La2Co14B [P4_2/mnm]
functional: r2SCAN
E_form: -0.05 eV per atom

Ge9Se16F4 [I-4]
functional: r²SCAN+rVV10
E_form: -0.67 eV per atom

RbTlF4 [Pbcm]
functional: r2SCAN
E_form: -2.40 eV per atom

CsHf3Sn2Bi3 [P6/mmm]
functional: r²SCAN+rVV10
E_form: -0.29 eV per atom

SrCaBe2O4 [Pc]
functional: r²SCAN+rVV10
E_form: -3.05 eV per atom

LuWO4Br [P4/nmm]
functional: r2SCAN
E_form: -2.69 eV per atom

Mo2SeS3 [P3m1]
functional: HSE06+D3
E_form: -0.91 eV per atom

KIr2ZnGe2 [P4/nmm]
functional: r²SCAN+rVV10
E_form: -0.30 eV per atom

CaIrO3 [P21/c]
functional: r2SCAN
E_form: -1.78 eV per atom

SrMg2B30C6N24 [P-3]
functional: r2SCAN
E_form: -1.00 eV per atom

MoGe2 [P4/nmm]
functional: r2SCAN
E_form: -0.08 eV per atom

Sc2IrO6 [P4_2/mnm]
functional: r2SCAN
E_form: -2.42 eV per atom

RaSi2O5 [Pnma]
functional: HSE06
E_form: -3.02 eV per atom

TiWC2 [R3m]
functional: r2SCAN
E_form: -0.57 eV per atom

YGaS3 [Ama2]
functional: r²SCAN+rVV10
E_form: -1.56 eV per atom

V2Pd2N [R-3m]
functional: r2SCAN
E_form: -0.68 eV per atom

Cu2ZnSiTe4 [Pmn2_1]
functional: r²SCAN+rVV10
E_form: -0.20 eV per atom

HfSiAs [P4/nmm]
functional: r2SCAN
E_form: -0.75 eV per atom

CaGdGaHfO6 [Pc]
functional: r2SCAN
E_form: -3.27 eV per atom

orthorhombic dirubidium molybdate [Pnma]
functional: PBEsol
E_form: -2.13 eV per atom
expt.: Rb2MoO4 (C2/m): formation enthalpy -1493.7 kJ/mol

Sc2ZrN3 [Immm]
functional: r2SCAN
E_form: -2.15 eV per atom

Y3ThGe3 [R3c]
functional: r2SCAN
E_form: -0.92 eV per atom

Mg2ZnN2 [Ibam]
functional: r2SCAN
E_form: -0.58 eV per atom

K3LuF6 [Ia-3]
functional: r2SCAN
E_form: -3.54 eV per atom

Mg23OsMo8O48 [P1]
functional: HSE06
E_form: -2.38 eV per atom

Mg2Tc(BF4)6 [P-1]
functional: r²SCAN+rVV10
E_form: -3.09 eV per atom

Nd2MgSiO6 [R-3]
functional: r2SCAN
E_form: -3.40 eV per atom

Zr7WB16 [P6/mmm]
functional: LDA
E_form: -0.98 eV per atom

AgS [Cmcm]
functional: r²SCAN+rVV10
E_form: -0.04 eV per atom

Ba4AgTa3O12 [R-3]
functional: r2SCAN
E_form: -3.05 eV per atom

Fe10Pt17Al3 [P-1]
functional: r2SCAN
E_form: -0.45 eV per atom

Ba3GeTe5 [I4/mcm]
functional: r²SCAN+rVV10
E_form: -1.38 eV per atom